{"compound": "In2AgNaTe4(100) slab", "space_group": "I-42m", "system": "thickness t = 6.4 Å", "method": "DFT-r2SCAN", "ionization potential [eV]": 4.90}
{"compound": "InCuSiO4", "space_group": "Imma", "system": "aluminum on the silicon site, 1 out of 6", "method": "DFT-PBEsol", "substitution energy [eV]": 0.07}
{"compound": "CuIrB", "space_group": "Fdd2", "system": "neutral copper self-interstitial, 24 atoms/cell", "method": "vdW-DF3-opt1", "density of states within about 0.4 eV of the Fermi level [states/eV per atom]": 0.252}
{"compound": "Hg2CdSSe2(100) slab", "space_group": "Cmc2_1", "system": "thickness t = 19.2 Å", "method": "HISS", "computed smallest direct gap [eV]": 1.513}